## TiSmO<sub>3</sub>Cl [C2/m], holes
r2SCAN + spin-orbit coupling results
300 K Seebeck coefficient when doped to 1e+18 carriers per cubic centimeter: 794 μV/K
300 K Seebeck coefficient when doped to 1e+19 carriers per cubic centimeter: 595 μV/K
300 K Seebeck coefficient when doped to 1e+20 carriers per cubic centimeter: 397 μV/K
300 K Seebeck coefficient when doped to 1e+21 carriers per cubic centimeter: 198 μV/K

## HgRb<sub>6</sub>Se<sub>4</sub> [P6<sub>3</sub>mc]
r2SCAN and r2SCAN+rVV10 results
highest LO frequency of the IR-active modes: 162 cm^-1